First-principles data

[r2SCAN+rVV10] bare (010) surface of NiSi (space group Pnma, b < a and b < c), Ga atom (bonded to 3 Cl, and to Si of the surface) of intact adsorbed GaCl3, surface coverage 0.89 nm⁻² (remark: the thin slab distorts; the surface is metastable, as it has a lower form; partly dissociated, with a bond stretched by over 18%; at best metastable, as a reacted form is lower): shortest bond length Ga-Cl = 2.14 Å, longest bond length Ga-Cl = 2.49 Å, bond length Ga-Si (to the surface) = 2.40 Å, height above the adsorbate-free surface's top heavy atom = 2.2 Å